Compound & Case & Method & Remark & Cl kinetic energy perpendicular to the surface at 10.13 fs [eV] & Cl kinetic energy perpendicular to the surface at 22.11 fs [eV] & Cl kinetic energy perpendicular to the surface at 36.32 fs [eV] & Cl kinetic energy perpendicular to the surface at 50.33 fs [eV] & Cl kinetic energy perpendicular to the surface at 70.07 fs [eV] \\
\hline
initially adsorbate-free Mo(100) slab with Cl added at an areal density of 2.5 nm⁻² & recoil ejection of Cl from the surface, 4.989 eV primary knock-on atom Cl in the topmost position, 2 Cl–Mo bonds to the slab, directed along the normal toward vacuum, 0.79 nm² cell, 0 K, one simulation & r²SCAN molecular dynamics & the fragment may still share charge with the slab where its flight was stopped & 4.24 & 3.09 & 2.15 & 1.58 & 1.16 \\